DFT results

formula & symmetry & functional & remark & result \\
\hline
VTaNbIr & F-43m & r²SCAN+SOC & doubtful & mean Fermi velocity 2.157 10⁵ m/s \\
Zr2B & R-3m, rhombohedral & DFT-HSE06 & - & volume 17 Å³/atom \\
CdHg2Se2Te & Cmc21, orthorhombic & DFT-PBEsol & without LO-TO splitting & top optical phonon 183 cm-1 \\
Zn2SSe & P3m1, trigonal & RS-DDH & - & calculated band gap 2.7 eV \\